Calculated properties

r2SCAN+rVV10 gives C$_{11}$H$_{15}$NO$_7$S$_2$V (P$\bar{1}$) a magnetic moment per atom of 0.03 Bohr magnetons per atom. DFT (r2SCAN) gives the V-Cr-Rh compound V$_2$CrRh$_9$ (P4/mmm) a magnetic moment per atom of 0.16 Bohr magnetons per atom.